DFT results

Within PBE, a neutral Al-on-Ga antisite in In2GaAlN4 in Pm (32-atom cell, from the pure elements) is found to have a defect formation energy of -1.8 eV.
Within PBE, KLiTa2O6 in R3 is found to have a volume of 13 Å³ per atom.